First-principles data

RPBE//rev-vdW-DF2 gives a Me-amd overlayer on the Ru(0001) surface (1.02 nm² cell, Me-amd: N,N'-dimethylacetamidinate) (remark: not checked against measurements; a forced packing, past saturation) a mean energy of formation per adspecies at a surface density of 4.9 nm⁻², relative to CH4(g), NH3(g) and H2(g) of 7.08 eV and a mean energy of formation per adspecies at a surface density of 5.9 nm⁻², relative to CH4(g), NH3(g) and H2(g) of 8.13 eV.
rev-vdW-DF2 predicts that carbon adatom layer on the CoSi2(110) surface exposing both cobalt and silicon (periodic surface cell of 1.21 square nanometres) (remark: not checked against measurements; the surface itself rearranges; lies above a mixture of thinner and denser layers in rev-vdW-DF2) has a ΔEf per adsorbate at 4.9 nm^-2 vs. CH4(g) and H2(g), mean of 2.48 eV.